Task: estimate the DFT (PBEsol) result for Fe1 Ni6 Pt1 (Cmcm).
Answer: cell volume per atom 11.2 Å³ per atom

Q: What does DFT-LDA give for TaSF2 (P4/mmm)?
A: The density of states within about 0.2 eV of the Fermi energy is 0.421 states/eV per atom and the mean magnitude of the group velocity on the Fermi surface is 5.422 10⁵ m/s.